First-principles data

Pt3Ag (#65), neutral V_Pt (site 1 of 2), biaxially strained by +0.5% in the (110) plane, cell of 32 atoms by BLYP -> density of states within about 0.4 eV of the Fermi level 0.846 states/eV per atom
(11-20) ZrWC2 surface (#187), 6.2 Å thick film by r2SCAN meta-GGA -> work function 3.7 eV
NiBr2 (#166), 2D sheet, layer number N = 1 by DFT-LDA -> ionization potential 6.0 eV
ordered Hf0.6Zr0.4N (#166), neutral V_Zr, 30-atom simulation cell by DFT (PBEsol) -> mean outward shift of the defect site's first shell of neighbours 0.069 Å, largest shift of a host atom 0.083 Å
Co2GeSi (P21), (100) surface, 4.5 Å film by DFT-LDA -> work function 4.8 eV
ScAl5N6 (R3), neutral N vacancy (site 2 of 4), 24-atom cell by rev-vdW-DF2 -> calculated widest gap near the Fermi level 1.359 eV, calculated gap between filled and empty levels 0.097 eV
Sb2Te3, 2D sheet, biaxial strain ε_∥ = -2% by DFT (PBE) -> electron affinity 4.0 eV
Cu4Mn2SnPtS8 (#38) by DFT (PBEsol) -> formation energy -0.3 eV per atom